Calculations on the reaction of the SiGe model cluster SiH(GeH3)2-GeH3 with HF2⁻ and NH4⁺ in water that breaks the Si–Ge bond (associative route in 1 M pre-associated etchant with 3 extra explicit solvent waters) with r2SCAN-D4/SMD//B3LYP-D4 (remark: this method missed its lab check; no saddle was found, so a constrained structure stands in for it; in ωB97M-V/SMD it lies below a neighboring minimum, so is no barrier from that side) yield a Gibbs energy of the Si–Ge cleavage/H-transfer transition state TS2 at 25 °C relative to the reactants at infinite separation of 93.0 kJ mol⁻¹.

Calculations on a Si atom (bonded to 3 O at 1.60 to 1.64 Å and 1 N at 1.85 Å; bonded to the added N; 1.3 Å into the amorphous SiO2 from the interface) at an O vacancy with added N (charge +3; 0.6 Å into the amorphous SiO2 from the interface) in a stack of monoclinic-phase (001) HfO2 on top of a-SiO2 with PBEsol ΔSCF on HSE06 geometries (remark: atoms' shifts narrowly missed their lab check; one small model of the interface; includes a wider rearrangement of the stack; atoms move off their sites; the atoms were relaxed in a higher electronic state; a final state kept from drawing electrons into an empty level; the frozen core made Si's shifts 12% too large in test molecules) yield a Si 2p binding energy shift relative to the average inside the defect-free amorphous SiO2 of 0.51 eV, a ΔE_init(Si 2p) relative to the mean binding energy inside defect-free a-SiO2 of 1.29 eV and a ΔBE(Si 2p), final-state component, w.r.t. avg. BE inside defect-free a-SiO2 of -0.78 eV.

Calculations on an O atom (neighbours Ga at 1.98 Å (which has 4 O), Ga at 2.08 Å (5 O), In at 2.24 Å (5 O), In at 2.29 Å (5 O); 2.19 Å from the defect) at an O vacancy (charge +2; the missing O was bonded to 2 In and 1 Ga; nearest metals In at 2.3 Å, Ga at 2.3 Å, In at 2.4 Å, Ga at 3.2 Å and In at 3.4 Å) in amorphous In-Ga oxide (In:Ga = 3:1) with r2SCAN ΔSCF (remark: not checked against measurements; a learned potential made the glass; includes a lasting rearrangement of the glass; without the cell's charged background, about 0.2 eV higher per unit of positive charge) yield an O 1s core-level binding energy shift relative to the O average in the defect-free film of 0.59 eV.

With hybrid DFT (HSE06), we obtain for a Si vacancy near the interface between SiO2 and relaxed Si0.25Ge0.75(001) (1.0 Å into the Si0.25Ge0.75 from interface 1, at a site bonded to 1 Ge + 1 O + 2 Si) (remark: one site in one model; the defect moves or rebonds away from this site; its rebonding leaves an atom further out short of a bond) a net spin polarization N↑ − N↓ in charge state -3 of 1 μ_B, a minimum cross-vacancy O-Ge distance, q = -3 of 1.87 Å and a largest Hirshfeld-projected spin on any one atom, an Ge atom, charge state -3 of 0.23 μ_B.

With r2SCAN with semicore states, we obtain for an O atom (bonded to 4 In at 2.15 to 2.48 Å) in amorphous In-Zn mixed oxide with a molar In-to-Zn ratio of 5:1 (melt-quench model no. 5, without defects) (remark: such values missed their lab check; a learned potential made the glass; the sign means little, as η is near 1) a ¹⁷O quadrupole coupling C_Q (eQV_zz/h) of 1.67 MHz.

With DFT (r2SCAN), we obtain for an O atom (bonded to 1 Ga and 3 Zn; 2.92 Å from the defect) at an O vacancy holding two H (charge 0; as two H on metals; the missing O was bonded to 2 Ga and 2 Zn; nearest metals Zn at 1.9 Å, Ga at 2.0 Å, Ga at 2.1 Å, Zn at 2.4 Å and Zn at 3.4 Å) in amorphous In-Ga-Zn oxide (In:Ga:Zn = 1:3:2) (remark: such values missed their lab check; a learned potential made the glass) a ¹⁷O quadrupole coupling C_Q (eQV_zz/h) of 3.41 MHz and a η (EFG) of 0.41.

Calculations on a bilayer of H-WSeTe (Se-W-Te from the bottom) in AbA BcB stacking (stacking listed bottom to top, anions in uppercase) with HSE06-D3(BJ) on r2SCAN+rVV10 geometries (remark: not checked against measurements) yield a ΔV (top vacuum − bottom vacuum) of 1398.9 mV.

With LAK on r2SCAN geometries, we obtain for an O atom (bonded to 2 In and 1 Ga; 3.96 Å from the defect) at interstitial H (charge -1; as a hydroxyl; nearest metals Ga at 2.4 Å, In at 2.7 Å, In at 2.7 Å, In at 2.9 Å and In at 3.1 Å) in amorphous In-Ga-Zn-O (In:Ga:Zn = 4:1:1) (remark: such values missed their lab check; a learned potential made the glass; metals trap two of the electrons, and in HSE06 such forms are almost never as stable as charge +1; includes a lasting rearrangement of the glass) a ¹⁷O quadrupole coupling C_Q (eQV_zz/h) of 4.18 MHz.

With LC-ωPBE-D3(BJ)/SMD//B3LYP-D4, we obtain for the aqueous cleavage of the Sn-O bond of SnF3-OSi(OH)3 (a cluster model of a silicate of Sn) by F⁻ (3 further explicit waters, etchant at 1 mol/L, a path on which the metal first binds the new group) (remark: this method missed its lab check; the change with temperature is unreliable; rough, as its top isn't a saddle; the metal has fewer neighbors than in many solids, so may react far more easily than its film; the metal may hold too few waters; ωB97M-V's barriers on metals are below measured ones; forms with a further bridge, which can be much lower, were left out) a decadic logarithm of the Eyring–Polanyi rate per bond in s⁻¹ at 80 °C with etchant at 1 mol dm⁻³ of 2.4.

With LAK on r2SCAN geometries, we obtain for an O atom (bonded to 1 In and 2 Ga; 3.85 Å from the defect) at two interstitial H from a split H2 (charge 0; as one H on metal and a hydroxyl; the metals nearest to either H are Zn at 1.7 Å, Zn at 1.7 Å, Zn at 2.3 Å, Ga at 2.4 Å and Ga at 2.6 Å) in reduced-density amorphous InGaZnO4 (ρ = 5.53 g cm⁻³) (remark: such values missed their lab check; a learned potential made the glass) a ¹⁷O quadrupole coupling C_Q (eQV_zz/h) of 5.77 MHz.

With rev-vdW-DF2, we obtain for Si2H6(ads) → SiH3SiH2(ads) + H(ads) on TaSi2(10-12) (Si termination, F precoverage 15.7 nm⁻²) (1.53 nm² surface supercell) (remark: this method missed its lab check on clean surfaces' barriers; the surface itself rearranges; the layer rearranges into a lower form than its reference; it may split as it lands; the layer has a lower arrangement that the search missed; counts from the reactant's rearranged layer; the search may have missed a lower arrangement of the layer; may include a further rebuilding of the surface) an Ea from the adsorbed reactant of 0.82 eV.

With optB88-vdW//rev-vdW-DF2, we obtain for SiH2Cl* on Co/Si-terminated CoSi(100) bearing 1.3 pre-adsorbed N,N′-diisopropylacetamidinate (iPr-amd) ligands per nm² (1.56 nm² cell, iPr-amd: N,N'-diisopropylacetamidinate) (remark: the same calculation in rev-vdW-DF2 missed its lab check on clean surfaces) an energy of formation from SiH4(g), HCl(g) and H2(g) of -2.35 eV.